{"formula": "SnGeO2", "sg": "P4/nmm", "xc": "HSE06@PBE", "calculated minimum direct band gap [eV]": 2.676}
{"formula": "Hf4NbN5", "sg": "I4/mmm", "xc": "DFT (PBEsol)", "remark": "doubtful", "DOS near EF (about ±0.2 eV) [states/eV per atom]": 0.337}